First-principles data

formula  system  method  remark  result
Q³ α-cristobalite SiO2(101) surface (4.9 SiOH nm⁻²)  band of the antisymmetric C-H stretch of CH3 bonded to C (8 modes per cell) at the reacting site after the step O-SiMe3* + [AlMe2(OiPr)]2 → O-Al2Me3(OiPr)2* + SiMe4 (earlier: SiMe3(NMe2) binds at O-H and loses NMe2 as HNMe2), computational cell 1.6 nm² in area  r2SCAN+rVV10  the product may have lower forms  mean bond length ⟨r⟩ of the stretching bonds 1.093 angstrom; axial component of the bond's Cartesian interatomic force constant 30.0 eV/Å²
H-terminated Si(100)-(2×1) (one H per dimer atom)  band of the antisymmetric Al-C stretch of CH3 bonded to Al (one mode per cell) at the reacting site after the step Si-H* + AlMe3 → Si-AlMe2* + CH4, computational cell 1.2 nm² in area  r2SCAN+rVV10  the product may have lower forms  mean bond length ⟨r⟩ of the stretching bonds 1.951 angstrom; axial component of the bond's Cartesian interatomic force constant 12.2 eV/Å²; relative contribution of the named vibration to the band 80 %